Simulation summary

When Mg₂CdZnO₄ (Pm) (uniaxially strained by +0.8% along [100]) is calculated with PBEsol, the largest Mg–ligand distance in the first coordination shell is 2.024 Å and the mean strain normal to the load axis is -0.276 %.
When MnGaAl₃ (Imma) (biaxial ε_∥ = -0.75%, (001) plane) is calculated with PET-OMat-S (machine-learned potential), the atomic volume is 15.4 A^3/atom.
We ran r2SCAN on YC (Fm3̄m) and found that its ρ is 5.093 g/cm³, its mean nearest-neighbour (NN) spacing is 2.543 Å, its cell parameter a is 5.087 Å and its min. NN distance for Y is 2.543 Å. Experiment gives it a = 5.11 Å (NaCl type).
When ZrIr₆Al (P4/mmm) (uniaxially strained by -2% along [001]) is calculated with HSE06, the DOS within ~0.2 eV of E_F is 0.574 states/eV per atom, the energy relative to the unstrained structure is 4.544 meV/atom and the longitudinal stress in uniaxial tension (+) or compression (−) is -4.984 GPa.
We ran PBEsol on ZnAl₂O₄ (Cmcm) and found that its strong-absorption onset (α = 10 μm⁻¹) is 5.126 eV, its power reflection coefficient at 589 nm is 10.84 %, its refractive index at 589 nm is 1.982, its extinction coefficient k at 589 nm is 0.000, its refractive index at 193 nm is 2.262 and its extinction coefficient k at 193 nm is 0.407. Experiment gives ZnAl2O4 (gahnite, Fd-3m) a refractive index of 1.8 (at 589 nm, approximate value).
We ran r2SCAN on KRbCd₂Ir₂Cl₁₂ (C2) (uniaxial strain ∥ [100]: +2%, transverse dimensions constant) (remark: doubtful) and found that its electron effective mass is 4.78 m0.
When Sr2AlNbO6 (C2/m) is calculated with HSE06 (remark: doubtful), the direction-averaged hole mass m_h (harmonic mean) is 1.211 m0.
We ran r2SCAN+rVV10 on HfNi2Al5 (I4/mmm) (-4.5% biaxial strain in the (001) plane) and found that its theoretical E_g is 0.00 eV.
We ran SCAN on pyrochlore-type Sc₂Si₂O₇ (applied [001]–[110] shear of +6.75%) (remark: doubtful) and found that its direction-averaged hole mass m_h (harmonic mean) is 1.408 m0.
We ran rev-vdW-DF2 on C₂₀H₁₆Br₄InS₈Se₈ (P1̄) and found that its DOS within ~0.4 eV of E_F is 0.069 states/eV per atom.
When LiHf₂Cl₆ (P3̄1m) is calculated with WC+SOC, the DOS within ~0.2 eV of E_F is 0.780 states/eV per atom.
We ran HSE06 on LiSc₂OsO₆ (P2₁/c) (biaxial ε_∥ = +1%, (001) plane) and found that its maximum site-projected spin moment is 2.201 μB.
We ran PBEsol on Mg₂LaZnP₃ (P6₃/mmc) and found that its direction-averaged hole mass m_h (harmonic mean) is 0.252 m0.
We ran r2SCAN on perovskite KUO₃ and found that its atomic volume is 15.9 A^3/atom.
When CdI3 (C2) is calculated with HSE06, the theoretical E_g (direct) is 2.840 eV and the median photon energy of the optical transitions is 6.287 eV.
When SbB4N5 (I-4) (on the lattice of AlB4N5) is calculated with SevenNet-l3i5 (machine-learned potential), the G_VRH is 160.8 GPa, the aggregate Young's modulus Y (VRH) is 429.4 GPa, the C11 is 571.0 GPa, the C12 is 337.1 GPa, the C13 is 365.5 GPa and the C33 is 636.8 GPa.
When Y₄STe₅ (C2/m) is calculated with HSE06, the formation energy from the elements is -1.69 eV per atom.
We ran r2SCAN+SOC on Pt₇Al (Fm3̄m) (external pressure of 2 GPa) (remark: doubtful) and found that its DOS within ~0.2 eV of E_F is 0.933 states/eV per atom.
When Cr₃Zn₃O₈ (R3̄m) (moments aligned in the same direction) is calculated with HSE06, the theoretical E_g is 0.00 eV.
When GdPdSn (P6̄2m) is calculated with r2SCAN (remark: without LO-TO splitting), the highest optical phonon frequency at Γ is 179 cm⁻¹.
When InAl₂B₂BiSb₄ (Imm2) is calculated with r2SCAN, the formation energy from the elements is 0.18 eV per atom.
When Zr₂WSi₂ (P4/mbm) (biaxial ε_∥ = +0.8%, (001) plane) is calculated with r2SCAN, the cell parameter a is 6.751 Å, the c lattice constant is 3.770 Å, the ρ is 8.165 g/cm³, the mean nearest-neighbour (NN) spacing is 2.574 Å, the shortest bond length from Si to its first coordination sphere is 2.439 Å and the largest Si–ligand distance in the first coordination shell is 2.797 Å.
When W₂Re₂S₇Te (Pm) is calculated with rev-vdW-DF2 (remark: doubtful: it includes the strain energy of another functional's geometry), the formation energy from the elements is -0.57 eV per atom.
When Co₃AgSn₃ (Cm) is calculated with PBEsol, the DOS within ~0.2 eV of E_F is 0.978 states/eV per atom, the spin polarisation near the Fermi level is -14.49 % and the maximum site-projected spin moment is 0.590 μB.